crystal & theory & remark & density (d) [g/cm^3] & mean coordination number (MCN) & average bond length [angstrom] & energy of formation [eV/atom] \\
\hline
Fe–Ni–B amorphous alloy (64 at.% Fe, 11 at.% Ni and 25 at.% B) & r²SCAN & a learned potential made the glass & 7.387 & 12.03 & 2.434 & -0.012 \\